Computed values

When FePtSn2Ta2 (space group I-42d, tetragonal) is calculated with r2SCAN meta-GGA, the highest LO frequency of the IR-active modes is 318 cm-1.

When Cu2S3Si (space group Cmc2_1, orthorhombic) is calculated with r2SCAN meta-GGA, the average phonon frequency of the Cu atoms is 119 cm-1, the average phonon frequency of the Si atoms is 365 cm-1 and the average phonon frequency of the S atoms is 285 cm-1.

We ran r2SCAN with spin–orbit coupling on electrons in CdSe2O5 (space group C2/c) and found that its S (600 K, doping 1e+18 cm⁻³) is -660 uV/K, its S (600 K, doping 1e+19 cm⁻³) is -462 uV/K, its S (600 K, doping 1e+20 cm⁻³) is -268 uV/K and its S (600 K, doping 1e+21 cm⁻³) is -103 uV/K.

When Si is calculated with HSE06 with spin–orbit coupling, the undoped Seebeck coefficient at 600 K is -95 uV/K and the undoped Seebeck coefficient at 900 K is -58 uV/K.